{"compound": "Ge(111), with one H on each top Ge atom", "system": "etch step (*Ge)GeH2Cl + H2O(g) → *GeH + GeH2Cl(OH)(g) (H2O breaking the last Ge-Ge back bond), 1.25 nm² cell", "method": "r²SCAN+rVV10", "zero-point energy correction to the barrier relative to the adsorbed reactant [eV]": -0.01, "zero-point vibrational energy (ZPVE) contribution to the transition state energy relative to isolated reactants [eV]": 0.04, "ΔE_ZPE of adsorption into the pre-reaction state [eV]": 0.05, "vibrational zero-point energy of the separated products relative to that of the separated reactants [eV]": -0.02}
{"compound": "Si(110), with one F on each top Si atom", "system": "etch step F2(g) → F (on a further Si) + F (on the site's neighbour Si), with the surface's Si-Si parted (the first reaction of F2 near the Si-Si chain bond of (*Si)(*SiF)2SiF), 1.25 nm² cell", "method": "r²SCAN+rVV10", "zero-point energy correction to the barrier relative to the adsorbed reactant [eV]": -0.03, "zero-point vibrational energy (ZPVE) contribution to the transition state energy relative to isolated reactants [eV]": -0.01, "ΔE_ZPE of adsorption into the pre-reaction state [eV]": 0.02, "ZPE(product) − ZPE(separated reactants) [eV]": 0.09}
{"compound": "α-cristobalite SiO2(101) with 4.9 Q3 silanols (single Si-OH) per nm²", "system": "reaction O-VO(OiPr)2* + H2O → O-V(OH)2(OiPr)2* (addition across a double bond; following O-H* + VO(OiPr)3 → O-VO(OiPr)2* + iPrOH; the grafted V is bonded to one O of the surface), 1.63 nm² slab cell", "method": "r²SCAN+rVV10", "ZPE correction to the activation barrier, relative to the adsorbed state [eV]": -0.13, "zero-point vibrational energy (ZPVE) correction to the TS energy, relative to the separated reactants [eV]": -0.02, "ZPE(adsorbed state before reaction) − ZPE(separated reactants) [eV]": 0.10, "ZPE contribution to the overall reaction energy, from the separated reactants to the product [eV]": 0.09}